Task: estimate the HSE06 hybrid DFT result for sodium bismuth fluoride (NaBiF4) (Pmmn).
Answer: magnetic moment 0.00 μ_B/atom

Q: What does GGA-PBE give for LiIrF6 (R-3)?
A: The magnetic moment is 0.25 μ_B/atom.

Q: What does r2SCAN meta-GGA give for GdInBi (Cmcm)?
A: The magnetic moment is 0.00 μ_B/atom.

Task: estimate the r2SCAN+rVV10 result for ClO2F (P212121).
Answer: magnetic moment 0.00 μ_B/atom

Task: estimate the r2SCAN+rVV10 result for Li3Fe5S8 (P-4).
Answer: magnetic moment 0.19 μ_B/atom

Task: estimate the r2SCAN meta-GGA result for Ti3BN (Cmcm).
Answer: magnetic moment 0.00 μ_B/atom

Q: What does HSE06 hybrid DFT give for wurtz-stannite Cu2CdSiSe4?
A: The magnetic moment is 0.00 μ_B/atom.

Q: What does r2SCAN meta-GGA give for Fe3As2P4 (Pnnm)?
A: The magnetic moment is 0.00 μ_B/atom.

Q: What does r2SCAN+D4 give for Se2S3Cl2 (C2)?
A: The magnetic moment is 0.00 μ_B/atom.

Task: estimate the GGA-PBEsol result for SrRh2Cu3 (P6/mmm).
Answer: magnetic moment 0.00 μ_B/atom

Task: estimate the r2SCAN meta-GGA result for CsRbLuYO4 (Pmm2).
Answer: magnetic moment 0.00 μ_B/atom

Task: estimate the r2SCAN meta-GGA result for CsBiO3 (P-31c).
Answer: magnetic moment 0.00 μ_B/atom